Simulation summary

An ordered monolayer of the amine C18H39N (R-NH2 → RNH2*, R = octadecyl) on bare Cu(100) (5.26 molecules per nm², 2 per cell) was studied in r2SCAN+rVV10 on rev-vdW-DF2 geometries (remark: not checked against measurements; not every molecule is bonded to the surface), where its average reaction energy per adsorbate (uncoated surface and gas as reference, negative = favourable) equals -2.25 eV.

An ordered monolayer of the amine C8H19N (R-NH2 → RNH2*, R = octyl) on bare α-Al2O3(0001) (5.11 molecules per nm², 1 per cell) was studied in BEEF-vdW on rev-vdW-DF2 geometries (remark: not checked against measurements), where its average reaction energy per adsorbate (uncoated surface and gas as reference, negative = favourable) equals -1.61 eV.

An ordered monolayer of the thiol C6H6S (R-SH → RS* + ½ H2, R = phenyl) on bare Ru(0001) (3.17 molecules per nm², 1 per cell) was studied in optB88-vdW on rev-vdW-DF2 geometries (remark: not checked against measurements), where its average reaction energy per adsorbate (uncoated surface and gas as reference, negative = favourable) equals -2.56 eV.

An ordered monolayer of the phosphonic acid C12H27O3P (R-PO(OH)2 → RPO3H* + H*, R = dodecyl, H* on a surface anion) on TiO2(101) (anatase, clean surface) (grafting density 2.58 molecules/nm², 1 per simulation cell) was studied in rev-vdW-DF2 (remark: not checked against measurements), where its average reaction energy per adsorbate (uncoated surface and gas as reference, negative = favourable) equals -3.13 eV and its grafting energy per unit area from the vapour onto the ungrafted surface (negative = favourable) equals -8.1 eV/nm².

An ordered monolayer of the thiol C4H10S (R-SH → RS* + H*, R = butyl, H* on a surface anion) on pristine m-HfO2(-111) (grafting density 2.29 molecules/nm², 1 per simulation cell) was studied in BEEF-vdW on rev-vdW-DF2 geometries (remark: not checked against measurements), where its average reaction energy per adsorbate (uncoated surface and gas as reference, negative = favourable) equals -1.24 eV.

Within r2SCAN+rVV10 on rev-vdW-DF2 geometries, an ordered monolayer of the thiol C8H18S (R-SH → RS* + ½ H2, R = octyl) on bare W(110) substrate (grafting density 4.04 molecules/nm², 2 per simulation cell) (remark: not checked against measurements) is found to have an average reaction energy per adsorbate (uncoated surface and gas as reference, negative = favourable) of -3.15 eV and a Φ_bare of 5.02 eV.